the surface reaction Ru(acac)3(ads) → Ru(acac)2(ads) + acac(ads) on Ru(0001) at an initial H coverage of 5.0 nm⁻² (1.59 nm² cell, acac: acetylacetonate) was studied in rev-vdW-DF2 (remark: the search may have missed a lower arrangement of the layer; DFT didn't follow the whole path), where its d(Ru–O) at the transition state for the bond being cleaved equals 2.08 angstrom, its imaginary frequency of the transition state (magnitude, rigid slab) equals 42 cm-1, its net Bader charge of the adsorbate at the transition state equals -1.21 e and its ΔZPE‡ (forward) equals 0.00 eV.
the gas-phase dissociative ionization e⁻ + ZrMeCl2 → ZrMeCl + Cl⁺ + 2 e⁻ was studied in PBE0-D3(BJ)//ωB97X-D3(BJ) (remark: not checked against measurements; a ground state's spin is unsure), where its thermodynamic threshold (T = 0 K) equals 18.29 eV.
intermetallic K2SnBi (space group No. 57) (r2SCAN cell and atomic positions, with b > a > c) was studied in LAK (remark: without dispersion, so weakly bound layers or chains may lie too far apart), where its vF (Fermi-surface average) equals 7.64 ×10⁵ m/s.
A Ga atom (bonded to 5 O; 3.82 Å from the defect) at interstitial H (charge -1; as H on metal; nearest metals Zn at 1.7 Å, In at 2.1 Å, Zn at 2.9 Å, Ga at 3.0 Å and In at 3.2 Å) in amorphous InGaZnO4 was studied in HSE06 on r2SCAN geometries (remark: such values missed their lab check; a learned potential made the glass; usually not the lowest form at this charge; includes a lasting rearrangement of the glass), where its C_Q(⁷¹Ga) equals -7.1 MHz.
CHC* on O-precovered Mo(110), 14.3 O nm⁻² (periodic surface cell of 1.12 square nanometres) was studied in rev-vdW-DF2 (remark: this method missed its lab check on clean surfaces; the surface itself rearranges; the layer rearranges into a higher form than its reference, and a lower one may exist; the search may have missed a lower arrangement of the layer), where its reaction energy of formation from gaseous CH4 and gaseous H2 equals 5.45 eV and its adsorption energy difference from the bare surface (positive if weaker) equals 4.40 eV.
Within DFT-PBEsol, Pca2₁ ZrO2 with 6.25% Al on cation sites, compensated by vacancies on 1.56% of O sites ((001) thin film under -3% epitaxial strain, equal biaxial, one Zr30Al2O63 SQS supercell, single-domain, Cartesian 1 along the longest lattice vector of the polar cell, 3 along +P with fluorite as the zero of polarization) (remark: not checked against measurements) is found to have an elastic modulus C44 of 70 GPa, an elastic modulus C55 of 74 GPa and an elastic modulus C66 of 119 GPa.
antipolar orthorhombic (Pbca) ZrO2 with Y on 6.25% of the cation sites and Ta on 6.25% of the cation sites (clamped to the polar phase's (001) plane at +2% biaxial strain, in its own lowest orientation, one quasi-random Zr28Y2Ta2O64 cell) was studied in HSE06 on r2SCAN+rVV10 geometries (remark: not checked against measurements), where its relative energy with respect to the ferroelectric Pca2_1 film equals -6.8 meV per formula unit.
The etch step H2O2(g) → H2O (near the surface, with no covalent bond to it) + O (on its neighbour Si and a further Si), with the surface's Si-Si parted (the first reaction of H2O2 near the Si-Si back bond of (*Si)2(*SiH)SiH) on Si(100)-(2×1), with one H on each dimer atom (1.18 nm² cell) was studied in r2SCAN+rVV10 (remark: not checked against measurements), where its adsorption energy of the reactant in the initial state, negative when bound equals -0.30 eV and its product energy with respect to the separated reactants equals -4.96 eV.